DFT-r2SCAN gives MgAl$_2$NbO$_6$ (R32) a density ρ of 4.740 g/cm^3, a mean nearest-neighbor separation of 1.898 Å, a length of lattice vector a of 5.072 Å, a lattice parameter c of 12.60 Å and an avg. NN distance at the Nb site (3 neighbors) of 1.963 Å.
DFT-PBE gives ScInAlN$_3$ (P3m1) (shear strain of +5.4% between the [1$\bar{1}$00] and [0001] directions) a calculated direct band gap of 1.426 eV.
Stillinger-Weber (force field) gives Cd$_2$HgS$_3$ (I$\bar{4}$m2) (under biaxial strain of +2% in the (001) plane) a frequency of the lowest Γ-point optical mode (negative values denote imaginary frequencies) of 81.16 cm^-1.
DFT-PBE gives Mg$_4$ZnCdO$_6$ (Pm) (under biaxial strain of +1% in the (001) plane) an electron effective mass of 0.28 m_0.
DFT-PBEsol predicts that RuIn$_3$ (P4$_2$/mnm) has a mean atomic volume of 21.9 Å³ per atom.
DFT-PBEsol predicts that a two-dimensional structure of CeLaTe$_6$ (strained -1% along both in-plane axes) (remark: doubtful) has an E$_{vac}$ − E$_F$ of 4.67 eV.
DFT-r2SCAN gives Ru (under biaxial strain of +0.75% in the (10$\bar{1}$0) plane) a lattice parameter c of 4.295 Å, a density ρ of 12.26 g/cm^3, a mean nearest-neighbor separation of 2.655 Å, a d$_{min}$(Ru–first shell) of 2.655 Å, a maximum first-shell bond length around ruthenium of 2.729 Å and an out-of-plane strain normal to (10$\bar{1}$0) of -0.454 %. As measured, unstrained Ru (hcp, P63/mmc) has a = 2.7, c = 4.28 Å (298 K) and a density of 12.2 g/cm³ (293 K).
DFT-PBEsol gives B2 MnPd (Pm-3m) (+2% uniaxial strain along [001], other dimensions held) a mean nearest-neighbor separation of 2.659 Å, a d$_{min}$(Pd–first shell) of 2.659 Å and a maximum first-shell bond length around palladium of 2.659 Å.
LAK predicts that a two-dimensional structure of BN (remark: without LO-TO splitting) has a maximum zone-center phonon frequency (no LO-TO splitting) of 1372 cm^-1.
rev-vdW-DF2 gives GeSi$_2$O$_6$ (C2) a calculated direct band gap of 4.651 eV.
DFT-PBEsol gives FeCoSi$_4$ (R$\bar{3}$m) (at a pressure of 5 GPa) a length of lattice vector a of 3.748 Å, a lattice parameter c of 18.34 Å, a density ρ of 5.069 g/cm^3, a mean nearest-neighbor separation of 2.293 Å, a d$_{min}$(Si–first shell) of 2.293 Å and a maximum first-shell bond length around silicon of 2.299 Å.
DFT-r2SCAN predicts that HgZn3S4 (Pm) (+2% biaxial strain in the (010) plane) has a maximum first-shell bond length around zinc of 2.401 Å and an out-of-plane strain normal to (010) of -1.686 %.
DFT-PBEsol gives Pb2HfTiO6 (P4mm) a calculated band gap of 1.62 eV.
PET-MAD-S 1.6 (machine-learned potential) gives ZrNbO$_4$ (P$\bar{4}$m2) (under biaxial strain of +1.5% in the (001) plane, other dimensions fixed) an energy relative to the unstrained structure of 9.234 meV atom⁻¹ and a mean in-plane stress (negative in compression) of 8.903 GPa.
HSE06@PBE predicts that Zr$_2$GeSiO$_8$ (Cmmm) has a calculated direct band gap of 3.200 eV.
DFT-PBEsol gives TiO$_2$(B) (C2/m) (+3.6% strain along [010], no Poisson relaxation) (remark: doubtful) an electron effective mass of 2.48 m_0. Experiment gives unstrained TiO2 (anatase, I41/amd) an electron mass of 1 m_e (single crystal).